| Formula | System | Method | Remark | Mean ICOHP in the starting surface of the oxygen–magnesium back bonds that remain intact, surface O subsequently bonded to 1 added H [eV] | avg. ICOHP (O–Mg back bonds, intact), after modification, surface O bound to 1 added H [eV] |
|---|---|---|---|---|---|
| fluorinated MgO(111) surface, 13.1 bridge-bonded F per nm², carrying 4.4 adsorbed HF per nm² | 0.92 nm² cell | r2SCAN+rVV10 | a rebuilt layer, which a real surface needn't reach; from a provisional projection | -1.36 | -1.19 |